{"compound": "MgHg2Te3", "space_group": "Cmc2_1", "method": "DFT (r2SCAN)", "remark": "without LO-TO splitting", "top optical phonon [cm⁻¹]": 248}
{"compound": "AuSn", "space_group": "P6/mmm", "system": "on the lattice of CuSn", "method": "vdW-DF2", "remark": "without LO-TO splitting", "top optical phonon [cm⁻¹]": 215}
{"compound": "Nb3Mo4Cu", "space_group": "I4/mmm", "method": "DFT-PBEsol", "remark": "without LO-TO splitting", "top optical phonon [cm⁻¹]": 253}
{"compound": "CrO", "space_group": "P42/mmc", "method": "hybrid DFT (HSE06)", "remark": "not the ground state; doubtful; without LO-TO splitting", "top optical phonon [cm⁻¹]": 665}